{"formula": "Ga3AlP4", "sg": "P-43m", "case": "Fe on Al's site, an ordered alloy", "xc": "HSE06 hybrid DFT", "remark": "less sure for a partly filled d or f shell; this method missed its lab check", "acceptor ionization energy (0/-) [eV]": 0.79, "trap depth E_c − E_t (0/-) [eV]": 1.50}